Calculated properties

| Crystal | Symmetry | Case | Method | Remark | Result |
|---|---|---|---|---|---|
| low-density a-InGaZnO₄ (ρ = 5.53 g/cm³) | - | Zn atom (bonded to 4 O; 3.98 Å from the defect) (the higher in coupling of 2 such) at an O vacancy holding one H (charge -1; as H on metal; the missing O was bonded to 1 Ga and 2 Zn; nearest metals Zn at 1.2 Å, Zn at 1.8 Å, Ga at 1.9 Å, Zn at 3.3 Å and Ga at 3.8 Å) | LAK on r2SCAN geometries | such values missed their lab check; a learned potential made the glass; it may ionize in a larger cell; metals trap two of the electrons, and in HSE06 such forms are almost never as stable as charge +1 | quadrupole coupling C_Q of ⁶⁷Zn 26.4 MHz |
| monoclinic HfO$_{2}$ | - | Tc replacing Hf, charge -2, spin 1/2, about C1 symmetry, nucleus: O with 3 Hf at 2.10 to 2.19 Å and 1 Tc at 2.33 Å, 2.33 Å from the atom with the most spin | DD-PBE0 on HSE06 geometries | - | isotropic ¹⁷O hyperfine coupling a -8.56 MHz; axial ¹⁷O hyperfine coupling b (A∥ = a + 2b) -1.66 MHz; quadrupole coupling eQVzz/h of ¹⁷O -1.05 MHz; net spin on the atom (in its Voronoi cell) 0.010 electrons |
| H₂ adsorbed on the Mo(321) surface precovered with 6.3 × 10^14 I atoms/cm² | - | periodic surface cell of 1.11 square nanometres | rev-vdW-DF2 | this method missed its lab check on clean surfaces; an adsorbed state may be short-lived; it may split as it lands; it binds differently on the clean surface | change in adsorption energy from the clean surface (positive if weaker) 0.39 eV |
| non-crystalline In–Ga–Zn oxide with [In]:[Ga]:[Zn] = 2:1:1 | - | O atom (bonded to 1 In, 1 Ga and 1 Zn; 3.13 Å from the defect) at interstitial H (charge +1; as a hydroxyl; nearest metals Ga at 2.3 Å, In at 2.6 Å, In at 2.8 Å, Ga at 3.1 Å and In at 3.2 Å) | r2SCAN | not checked against measurements; a learned potential made the glass; includes a lasting rearrangement of the glass; without the cell's charged background, about 0.2 eV higher per unit of positive charge; with the core hole its sign may differ | initial-state O 1s binding-energy shift (relative to its element's mean in the defect-free film) -0.33 eV; initial-state O 1s binding-energy shift (relative to the same atom without the defect) 0.02 eV |
| clean (101̄0)-oriented GaN surface | - | surface Ga atom (bonded to 4 N, and to Al of the adsorbate; 1.2 Å below the adsorbate-free surface's top heavy atom) beside intact adsorbed AlCl3, coverage = 1.01/nm2 | HSE06 ΔSCF on r2SCAN+rVV10 geometries | its lab check passed, but had no case like this; at best metastable, as a reacted form is lower | core-level Ga 2p3/2 binding-energy shift (relative to the substrate's own line) 0.22 eV |
| the reaction CH3OH* → CH2OH* + H* on Ir(111) precovered with 1.9 hfac per nm² | - | 1.61 nm² cell, hfac: hexafluoroacetylacetonate | harmonic transition-state theory on r2SCAN+rVV10//rev-vdW-DF2 | the same calculation in rev-vdW-DF2 missed its lab check on clean surfaces' barriers; any barrier to entering the layer is left out | log10 of the reaction probability per collision from the gas (300 °C, if the layer doesn't block it) -2.0 |
| gas-phase ligand exchange AlH(CH3)2 + Al(N(CH3)2)3 → Al(N(CH3)2)(CH3)2 + AlH(N(CH3)2)2 | - | - | ωB97M-V//ωB97X-D3(BJ) | not checked against measurements | reaction enthalpy at 298 K -20.0 kJ/mol; Gibbs energy of reaction at 100 °C and 1 bar -23.1 kJ/mol; Gibbs energy of reaction at 200 °C and 1 bar -24.3 kJ/mol; Gibbs energy of reaction at 300 °C and 1 bar -25.5 kJ/mol; Gibbs energy of reaction at 400 °C and 1 bar -26.7 kJ/mol |
| N₂ on Ru(0001) with 3.1 Me-amd nm⁻² preadsorbed | - | 1.59 nm² cell, Me-amd: N,N'-dimethylacetamidinate | optB88-vdW//rev-vdW-DF2 | the same calculation in rev-vdW-DF2 missed its lab check on clean surfaces; the clean surface's cell may differ in width | change in adsorption energy from the clean surface (positive if weaker) -0.04 eV |
| Ru substituting for Al at the (211) twin boundary of θ-CuAl₂ | - | solute coverage 2.71 atoms/nm² | LAK + Landauer transport | the same calculation in r2SCAN missed its lab check on pure metals' clean boundaries; may include another fault beside the boundary; may not be converged | specific resistance added to the clean boundary's 0.459 fΩ m²; specific resistance 1.41 fΩ m²; mean electron reflection probability 56.8 %; Landauer conductance per area 0.4034 ×10¹⁵ S/m² |
| gaseous Cr(C6H6)(CO)3 | - | name: (benzene)tricarbonylchromium | ωB97M-V//ωB97X-D3(BJ) | not checked against measurements; the double hybrid and the other functionals disagree | vertical ionization energy 7.15 eV |
| step Si₃H₈* + Br* -> SiH₃SiH₂SiH₂* + HBr* on Si-terminated tetragonal WSi₂(112) at 6.4 Br per nm² precoverage | - | periodic surface cell of 1.24 square nanometres | harmonic transition-state theory on optB88-vdW//rev-vdW-DF2 | the same calculation in rev-vdW-DF2 missed its lab check on clean surfaces' barriers; the surface itself rearranges; the layer rearranges into a higher form than its reference, and a lower one may exist; the layer has a lower arrangement that the search missed; the barrier may be too high, as the path starts above the reactants' lowest state | log10 of the forward rate constant in s⁻¹ (200 °C, per site at unit coverages) -12.9; log10 of the forward rate constant in s⁻¹ (300 °C, per site at unit coverages) -8.7; log10 of the forward rate constant in s⁻¹ (400 °C, per site at unit coverages) -5.7 |
| Ga₂O₃ in the amorphous state | - | O atom (bonded to 3 Ga at 1.85 to 1.95 Å) (the 3rd highest in coupling of 4 such), quenched, defect-free, sample ID 7 | r2SCAN with semicore states | such values missed their lab check; a learned potential made the glass | quadrupole coupling C_Q of ¹⁷O 5.47 MHz |
| aqueous [Ru(H2PO4)3(H2O)3] | - | octahedral, doublet, ligand bound by 3 phosphoryl O, protonated at phosphoryl O ×6; ligand, in any protonation state: phosphate | ωB97M-V/SMD//B3LYP-D4 with no outer waters | - | lowest Wiberg bond order from Ru to the ligand's phosphoryl O 0.44; highest Wiberg bond order from Ru to the ligand's phosphoryl O 0.47; lowest Wiberg bond order from Ru to water 0.33; highest Wiberg bond order from Ru to water 0.34 |
| Pd2Al3 | P-3m1 | free-standing 0.44 nm diameter [0001] nanowire, 5 atoms per repeat, as Al3Pd2 | RPBE on rescaled r2SCAN geometries | not checked against measurements | excess energy over the bulk crystal (0 K) 1.177 eV/atom; excess energy per nominal surface area (0 K) 1.28 J/m² |
| rutile TiO2 | P42/mnm | Os on Ti's site, charge 0, spin 1, about D2h symmetry, nucleus: Ti with 6 O at 1.91 to 2.00 Å, 3.59 Å from the atom with the most spin, mean of 4 alike | r2SCAN on HSE06 geometries | - | net spin on the atom (in its Voronoi cell) 0.023 electrons |
| c-BN | - | Mn_B defect, charge -1, spin 5/2, about Td symmetry, nucleus: N with 4 B at 1.56 to 1.59 Å, 3.0 Å from the atom with the most spin, mean of 12 alike | HSE06 | - | principal ¹⁴N hyperfine value (smallest in size) 0.18 MHz; principal ¹⁴N hyperfine value (middle in size) 0.20 MHz; principal ¹⁴N hyperfine value (largest in size) 0.85 MHz; core-polarization part of the isotropic ¹⁴N hyperfine coupling -0.05 MHz |
| C | Fd3̄m, No. 227 | Lomer edge dislocation with an Li interstitial, Burgers vector 1/2⟨110⟩, line along ⟨110⟩, glide plane (001), core structure: 5/7 ring, one defect per 10.1 Å of line | r2SCAN | the crystal between the cell's cores is strongly sheared | distance from Li to its nearest atom (in the bulk, charge +1) 1.63 Å; Löwdin charge of Li (in the bulk, charge +1) 0.83 e |
| polar orthorhombic (Pca21) Hf0.5Zr0.5O2 | - | (101) film at +2% biaxial strain, one quasi-random Hf16Zr16O64 cell, uniform polarization reversal with oxygen crossing the cation planes, through Pbcm | LDA | not checked against measurements | switching barrier 181.8 meV per formula unit; spontaneous polarization (half the charge switched along c) 69.6 μC/cm² |
| [Cr(C₄H₅O₆)(H₂O)₄]²⁺ dissolved in water | - | octahedral, quartet, ligand bound by 1 alcohol OH and 1 carboxyl O, protonated at alcohol O, carboxyl O and coordinated alcohol O; ligand, in any protonation state: L-tartrate | ωB97M-V/SMD//B3LYP-D4 with no outer waters | - | intrinsic atomic orbital charge on Cr 1.59 e; intrinsic atomic orbital charge on the L-tartrate ligand -0.36 e; mean intrinsic atomic orbital charge per water ligand 0.19 e; intrinsic atomic orbital charge on the most positive H 0.455 e; spin population on Cr 2.93 |
| silanol-terminated SiO₂(101) in the α-cristobalite structure, α_OH = 4.9 OH/nm² (single silanols only) | - | reaction O-Sb(OEt)2* + H2S → O-Sb(OEt)(SH)* + EtOH (co-reactant's ligand exchange; following O-H* + Sb(OEt)3 → O-Sb(OEt)2* + EtOH; the grafted Sb is bonded to one O of the surface), 1.63 nm² simulation cell | transition-state theory on ωB97M-V//r2SCAN+rVV10 | r2SCAN+rVV10 missed its lab check on barriers | log10 of the rate constant of crossing the barrier in s⁻¹ (from the adsorbed state, 300 °C) 6.8; log10 of the rate constant of crossing the barrier in s⁻¹ (from the adsorbed state, 400 °C) 7.4 |
| P6_3mc InN with a substitutional Se_N concentration of 4.5×10²⁰ cm⁻³ (1.39% of N sites) | - | neutral dopants on a regular lattice, r2SCAN cell of the dopant-free crystal, SOC off | LAK on r2SCAN geometries | the same calculation in HSE06 missed its lab check | calculated change in the band gap (undoped host with as many electrons in jellium) -0.009 eV; rise of the absorption edge (undoped host with as many electrons in jellium) 1.274 eV; optical effective mass (undoped host with as many electrons in jellium) 0.325 m_e; unscreened plasma energy (undoped host with as many electrons in jellium) 1.37 eV |
| Ge(111) capped by a monolayer of H, one on each topmost Ge | - | etch step (*Ge)Ge(OH)3 + H(g) → *Ge• + GeH(OH)3(g) (H• breaking the last Ge-Ge back bond), in-plane supercell area: 1.25 nm2 | r2SCAN+rVV10 | this method missed its lab check on barriers; no saddle was found; semilocal DFT tends to lower or remove radicals' barriers | activation barrier (from the start of the path) 0.00 eV; overall barrier (largest rise from any state to a later one, desorption included) 0.35 eV |
| amorphous In-Ga oxide (In:Ga = 1:1) | - | O atom (bonded to 3 In and 1 Ga; 3.54 Å from the defect) at an O vacancy (charge +2; the missing O was bonded to 1 In and 2 Ga; nearest metals Ga at 1.8 Å, Ga at 2.3 Å, In at 2.5 Å, In at 3.1 Å and In at 3.4 Å) | r2SCAN | such values missed their lab check; a learned potential made the glass | quadrupole coupling C_Q of ¹⁷O 2.80 MHz; field-gradient asymmetry η 0.82 |
| sphalerite ZnSe | - | Sb_Zn defect, [defect] = 1×10²⁰ cm⁻³, q = +1, ignoring scattering from mobile carriers | r2SCAN + T-matrix and Boltzmann transport | this method missed its lab check on dopants that give free carriers; the defect's scattering is probably a little low | lattice thermal conductivity at 300 K (with only the defect's force-constant change) 9.70 W/(m K) |
| amorphous InGaO_x (In/Ga = 1/5) | - | O atom (bonded to 2 In and 1 Ga; 3.82 Å from the defect) at interstitial H (charge -1; as a hydroxyl; nearest metals Ga at 2.5 Å, In at 2.7 Å, Ga at 2.7 Å, Ga at 2.9 Å and Ga at 2.9 Å) | HSE06 on r2SCAN geometries | such values missed their lab check; a learned potential made the glass; metals trap two of the electrons, and in HSE06 such forms are almost never as stable as charge +1 | quadrupole coupling C_Q of ¹⁷O 5.31 MHz |
| Al₂MgO₄ spinel | - | Sn_Al defect | DD-RSH-CAM | this method missed its lab check | highest stable charge 1 e; lowest stable charge -3 e |
| ordered Hf₀.₅Zr₀.₅O₂ | Pc, No. 7 | W_Hf–Hᵢ pair, polar orthorhombic phase, Hf and Zr in alternate (001) planes, charge -1, spin 1, about C1 symmetry, nucleus: W with 1 H at 1.70 Å and 6 O at 2.05 to 2.20 Å, part of the defect and with the most spin | PBEsol on HSE06 geometries | transition-metal guests' couplings missed their lab check; much of the isotropic part may be the PAW potential's error; the PAW potential made test molecules' isotropic parts too large; the orbital term is left out, and may be large; the isotropic part lacks core polarization | isotropic ¹⁸³W hyperfine coupling a -89.6 MHz |
| H₂SO₅ oxidation of the Si–H bond of the Si model cluster Si(SiH₃)F₂–H in water | - | 3 extra explicit H2O, preassociated etchant at 1 mol/L, multistep oxidation | ωB97M-V/C-PCM//B3LYP-D4 | this method missed its lab check | Gibbs energy of the reactant complex relative to the separated reactants (25 °C) 22.5 kJ/mol; Gibbs energy of the intermediate relative to the separated reactants (adduct, 25 °C) 74.3 kJ/mol; Gibbs energy of the second transition state relative to the separated reactants (H-O forms, Si-H breaks, O-O breaks and H transfer, 25 °C) 112.2 kJ/mol; Gibbs energy of the product complex relative to the separated reactants (25 °C) -437.7 kJ/mol |
| amorphous In-Zn oxide (In:Zn = 2:1) | - | O atom (of a hydroxyl; neighbours In at 2.21 Å (which has 6 O), In at 2.30 Å (5 O), In at 2.37 Å (6 O); H at 0.970 Å; 0.97 Å from the defect) at interstitial H (charge +1; as a hydroxyl; nearest metals In at 2.6 Å, In at 2.6 Å, In at 2.9 Å, In at 3.4 Å and In at 3.5 Å) | LAK on r2SCAN geometries | such values missed their lab check; a learned potential made the glass | quadrupole coupling C_Q of ¹⁷O -6.38 MHz; field-gradient asymmetry η 0.68 |
| SiBr₂* dissociation to SiBr* + Br* over Si-terminated HfSi(210) (lattice constants b < c < a) | - | - | optB88-vdW//rev-vdW-DF2 | not checked against measurements | reaction energy (each species adsorbed separately) -0.27 eV |
| amorphous GaZnO_x (Ga/Zn = 1/2) | - | Ga atom (bonded to 4 O at 1.83 to 1.86 Å) (the 3rd highest in coupling of 3 such), quenched, defect-free, sample ID 4 | r2SCAN with semicore states | such values missed their lab check; a learned potential made the glass | quadrupole coupling C_Q of ⁷¹Ga -7.9 MHz |
| GaAs(100)-(2×2), ending in As dimers with one H each | - | N atom (in C5H16NSi, which has no bond to the surface; bonded to H, 2 C and Si) of reacted SiMe3(NMe2) (turned into C5H16NSi (with H from the slab, with no bond to the surface)), coverage = 0.78/nm2 | r2SCAN on r2SCAN+rVV10 geometries | other products may be lower | Bader charge of N (ground state) -1.42 e; Bader charge of N (with the core hole, counting its charge) -1.30 e; adsorbate's gain of Bader electrons with the core hole (which overstates the charge transfer) 0.28 |